Simulation summary

We ran r2SCAN on a neutral N-site vacancy (VN) (next to 1 Cr, 4 Nb and 1 Ti) in Cr2Ti2NbN5 [I4mm] (50-atom cell) (remark: not the ground state) and found that its average outward breathing displacement of the defect's nearest neighbours is -0.109 Å and its max. displacement of host atoms is 0.153 Å.
We ran PBEsol on a neutral O-site vacancy (VO) (next to 2 Zr) in Ba3ScZr2O9 [P-3m1] (30-atom cell) and found that its average outward breathing displacement of the defect's nearest neighbours is 0.169 Å and its max. displacement of host atoms is 0.361 Å.
When a neutral Sb vacancy (7-fold site) in MnSb4Se7 [C2/m] (36-atom cell) is calculated with r2SCAN (remark: not the ground state), the average outward breathing displacement of the defect's nearest neighbours is 0.122 Å and the max. displacement of host atoms is 0.602 Å.
We ran r2SCAN on a neutral Pt-site vacancy (VPt) (next to 4 Ni and 8 Pt) in Pt4NiAu [P4/mmm] (24-atom cell) and found that its average outward breathing displacement of the defect's nearest neighbours is -0.037 Å and its max. displacement of host atoms is 0.061 Å.
We ran r2SCAN on a neutral Te-site vacancy (VTe) in ScAsTe [P4/nmm] (24-atom cell) and found that its average outward breathing displacement of the defect's nearest neighbours is 0.131 Å and its max. displacement of host atoms is 0.143 Å.
When a neutral Hg vacancy (site 1 of 3) in CdHg3Zn4S8 [P3m1] (48-atom cell) is calculated with r2SCAN, the average outward breathing displacement of the defect's nearest neighbours is -0.264 Å and the max. displacement of host atoms is 0.271 Å.
When a neutral Co antisite on the B site (CoB) in MnCo3B2 [Fmm2] (36-atom cell) is calculated with PBEsol, the average outward breathing displacement of the defect's nearest neighbours is 0.091 Å and the max. displacement of host atoms is 0.144 Å.
We ran r2SCAN on a neutral Al vacancy (5-fold site) in La2CuGa4Al3 [P-4m2] (30-atom cell) and found that its average outward breathing displacement of the defect's nearest neighbours is -0.261 Å and its max. displacement of host atoms is 0.313 Å.
When a neutral Si-site vacancy (VSi) in Mo2CSi [P-6m2] (36-atom cell) is calculated with r2SCAN, the average outward breathing displacement of the defect's nearest neighbours is 0.002 Å and the max. displacement of host atoms is 0.125 Å.
We ran r2SCAN on a neutral Sn-site vacancy (VSn) in ordered Si0.5Ge0.25Sn0.25 [I212121] (32-atom cell) and found that its average outward breathing displacement of the defect's nearest neighbours is -0.346 Å and its max. displacement of host atoms is 0.427 Å.
When a neutral Ge-on-Co antisite (next to 7 Co and 6 Ge) in Co5Ge3 [Cmmm] (32-atom cell) is calculated with PBEsol, the average outward breathing displacement of the defect's nearest neighbours is 0.029 Å and the max. displacement of host atoms is 0.252 Å.
We ran r2SCAN on a neutral Cu antisite on the Rh site (CuRh) in MgRhCu2 [P4/mmm] (32-atom cell) and found that its average outward breathing displacement of the defect's nearest neighbours is -0.010 Å and its max. displacement of host atoms is 0.023 Å.